Crystal; Case; Functional; Remark; Quadrupole coupling C_Q of ⁷¹Ga [MHz]
amorphous InGaZnO4; Ga atom (bonded to 4 O at 1.81 to 1.93 Å), defect-free, quenched sample 3; LAK on r2SCAN geometries; "such values missed their lab check; a learned potential made the glass"; 29.9